Calculated properties

amorphous InGaZnO4, Ga atom (bonded to 5 O; to 4 O without the defect; 2.45 Å from the defect) at interstitial H (charge -1; as a hydroxyl; nearest metals Ga at 2.4 Å, Ga at 2.4 Å, Zn at 2.6 Å, Zn at 3.1 Å and Zn at 3.1 Å) / HSE06 on r2SCAN geometries (remark: such values missed their lab check; a learned potential made the glass; metals trap two of the electrons, and in HSE06 such forms are almost never as stable as charge +1; includes a lasting rearrangement of the glass) / ⁷¹Ga quadrupolar coupling constant C_Q: 21.6 MHz
amorphous Ga2O3, Ga atom (bonded to 5 O; 2.96 Å from the defect) at an O vacancy (charge +2; the missing O was bonded to 3 Ga; nearest metals Ga at 2.4 Å, Ga at 2.4 Å, Ga at 3.0 Å, Ga at 3.2 Å and Ga at 3.5 Å) / HSE06 on r2SCAN geometries (remark: such values missed their lab check; a learned potential made the glass; includes a lasting rearrangement of the glass) / ⁷¹Ga quadrupolar coupling constant C_Q: 38.8 MHz